Calculated properties

crystal; space group; system; functional; result
tetragonal molybdenum disilicide; I4/mmm; cleavage through a sheet of S on Si sites in the (001) plane, C11b-type structure, S coverage 2.44 nm⁻² (1 per 4 in-plane primitive cells), neutral supercell, cut across a 1.33 Å interplanar gap, both faces Si-terminated; r2SCAN; "cohesive stress at a rigid separation of 0.25 Å 24.0 GPa; cohesive stress at a rigid separation of 0.45 Å 29.7 GPa; cohesive stress at a rigid separation of 0.52 Å 30.1 GPa; cohesive stress at a rigid separation of 0.65 Å 29.1 GPa; cohesive stress at a rigid separation of 0.9 Å 24.2 GPa; cohesive stress at a rigid separation of 1.4 Å 14.3 GPa"
cubic copper; Fm-3m; cleavage through a sheet of Sn on Cu sites in the (111) plane, 1 Sn per 3 primitive in-plane unit cells (planar density 6.03 × 10¹⁴ cm⁻²), electrically neutral cell, fracture plane between layers initially 2.06 Å apart; r2SCAN; "cohesive stress at a rigid separation of 0.25 Å 11.7 GPa; cohesive stress at a rigid separation of 0.45 Å 14.0 GPa; cohesive stress at a rigid separation of 0.49 Å 14.1 GPa; cohesive stress at a rigid separation of 0.65 Å 13.4 GPa; cohesive stress at a rigid separation of 0.9 Å 11.3 GPa; cohesive stress at a rigid separation of 1.4 Å 6.48 GPa"